First-principles data

[PBEsol] ε-W2C: ρ_calc = 17.04 g/cc, mean distance to the closest neighbouring atom = 2.092 Å, cell length a = 5.201 Å, unit-cell parameter c = 4.737 Å, shortest distance between tungsten and a neighbouring atom = 2.087 Å; vs lab value: a = 5.184, c = 4.721 Å (ε-Fe2N type, powder, quenched from 2370-2670 K, neutron diffraction); W2C (hexagonal): density 17.2 g/cm³ (theoretical density)